* Pd14CuIn [Amm2]: r²SCAN magnitude of the In quadrupole coupling constant 67.2 MHz, highest zero-field quadrupole resonance frequency of the In nuclei 10.9 MHz
* Cu3Nb2O8 [P-1]: r2SCAN+U ΔE_hull 71 meV atom⁻¹, ρ 5.17 g cm⁻³
* LaNi2Sn2 [P4/nmm]: r²SCAN spectral extent of optical hyperbolicity 0.00 eV, mean interband ε″ (800–2500 nm) 25
* Zr3Mn4Si4 [Immm]: r²SCAN elastic modulus c44 96.2 GPa, elastic modulus c55 101 GPa, elastic modulus c66 122 GPa
* Sr3Ag4Zn4 [Immm]: r²SCAN average Bader volume of Sr 20.7 Å^3, average Bader volume of Ag 28.9 Å^3, average Bader volume of Zn 22.1 Å^3
* Ca2NiCu3Sb4 [P-4m2]: r²SCAN total DOS at the Fermi energy calculated with SOC 0.38 per eV per atom
* BaZnSbF7 [P2_1/c]: r²SCAN b-axis hole effective mass 2.1 m_e, m* of holes at 26° from the a-axis 2.4 m_e, m_h* along [101] 15 m_e
* Sc4C2PS [P-6m2]: r²SCAN density of states at the Fermi level 0.15 per eV per atom